Simulation summary

| Compound | Space group | Case | Theory | Remark | Result |
|---|---|---|---|---|---|
| fluorite-type Al2Pt | - | +2.4% uniaxial deformation along [111] | SevenNet-l3i5 (machine-learned potential) | - | strain energy per atom 1.360 meV atom⁻¹; uniaxial stress (+ tensile, − compressive) 0.992 GPa |
| BiIn2Se | R-3m | - | DFT (LDA) | without LO-TO splitting | highest Γ-point phonon frequency 121 cm⁻¹ |
| BeCdTe4Zn2 | R3m | - | hybrid DFT (HSE06) | doubtful: it includes the strain energy of another functional's geometry | E_f -0.53 eV atom⁻¹ |
| LaNbO6Sr2 | Fm-3m | - | AM05 | - | average volume per atom 15.9 Å^3/atom |
| MgZn4O5 | I-4m2 | - | DFT-PBEsol | - | lowest optical-branch frequency at the BZ center (negative for an imaginary mode) 86.31 cm⁻¹ |
| IrRu | I41/amd | - | MS-B86bl | - | calculated band-gap energy 0.00 eV |
| Mg3STe2 | P-3m1 | ε_biax = +1% in the (10-10) plane | hybrid DFT (HSE06) | - | cell parameter along the c axis 9.973 angstrom; mass density 4.259 g/cm³; mean nearest-neighbor separation 2.809 angstrom; min. Te–1NN distance 2.913 angstrom; distance from tellurium to the furthest atom in its first coordination sphere 2.933 angstrom; relative change in the (10-10) interplanar spacing -0.639 % |
| PbSiSn3 | R3m | - | SevenNet-l3i5 (machine-learned potential) | without LO-TO splitting | highest Γ-point phonon frequency 289 cm⁻¹ |
| Ba2ScAlO5 | Imma | - | SCAN0 | - | calculated band-gap energy 5.70 eV |
| Ti3Hf | P63/mmc | - | DFT-PBEsol | - | E_f 0.02 eV atom⁻¹ |
| Ag5Ba2BiSSe5 | Cm | - | hybrid DFT (HSE06) | doubtful: it includes the strain energy of another functional's geometry | E_mix (ref. Ba2Ag5BiS6 and Ba2Ag5BiSe6, both C2/m) 2.046 meV atom⁻¹ |
| SrPdAuSi2 | I-4m2 | +2.4% uniaxial strain along [110] | DFT (r2SCAN) | - | unit-cell edge length a 4.407 angstrom; cell parameter along the c axis 9.921 angstrom; mass density 7.714 g/cm³; mean nearest-neighbor separation 2.646 angstrom; min. Pd–1NN distance 2.542 angstrom; distance from palladium to the furthest atom in its first coordination sphere 2.542 angstrom |
| CdSnO3 | R3c | - | TM | - | average volume per atom 12.6 Å^3/atom |
| SbSe3Te2 | Pm | - | hybrid DFT (HSE06) | doubtful: it relaxed to a cell whose proportions differ from the given one's by over 8% | calculated band-gap energy 0.00 eV |
| CoInO4 | P2_1/c | - | DFT (r2SCAN) | - | DOS within ~0.4 eV of E_F 0.339 states/eV per atom; spin polarization P close to the Fermi level -92.17 %; max. atomic spin moment m_s 0.999 μ_B |
| AgMg2Sc | P4mm | - | PET-OMat-S (machine-learned potential) | - | single-crystal elastic constant C44 40.30 GPa; VRH Poisson's ratio 0.290; polycrystalline longitudinal sound velocity 4.648 km s⁻¹; polycrystalline transverse sound velocity 2.527 km s⁻¹; θ_D from elastic constants 303.4 K |
| CsAgCdO2 | C2/m | - | DFT (r2SCAN) | - | E_f -0.83 eV atom⁻¹ |
| InSn7 | I-42m | - | DFT-PBEsol | - | mass density 7.326 g/cm³; mean nearest-neighbor separation 3.020 angstrom; unit-cell edge length a 8.272 angstrom; cell parameter along the c axis 6.265 angstrom; average of the 6 shortest interatomic distances from the In site 3.081 angstrom |
| RuTa5 | C2/m | -3% uniaxial deformation along [010] | PET-OMat-S (machine-learned potential) | - | lowest optical-branch frequency at the BZ center (negative for an imaginary mode) 112.0 cm⁻¹ |
| AlIn2P3 | P-3m1 | - | hybrid DFT (HSE06) | - | calculated band-gap energy 0.00 eV |
| As4Ba3Zn2 | C2/m | lattice parameters set to Ba3Zn2P4 values | HISS | doubtful | calculated band-gap energy 0.27 eV |
| CuAl4 | R-3m | - | DFT (r2SCAN) | without LO-TO splitting | highest Γ-point phonon frequency 321 cm⁻¹ |
| TaNi2Cu | Pmmm | - | EAM (force field) | doubtful: it relaxed to a cell whose proportions differ from the given one's by over 8% | lowest optical-branch frequency at the BZ center (negative for an imaginary mode) 96.91 cm⁻¹ |
| BaO3Ta | Cmmm | lattice parameters set to SrTaO3 values | DFT (LDA) | - | DOS within ~0.4 eV of E_F 0.202 states/eV per atom |